Computed values

r2SCAN ΔSCF on r2SCAN+rVV10 geometries predicts that an O atom (bonded to C) of intact adsorbed CO on surface-fluorinated monoclinic HfO2(001) bearing 7.6 bridging fluorine atoms per square nanometer (at a coverage of 0.95/nm²) (remark: not checked against measurements; one of several forms of this termination; the surface is metastable, as it has a lower form) has an O 1s CLS in the initial-state approximation, relative to O bonded to C in isolated CO molecules of 1.36 eV.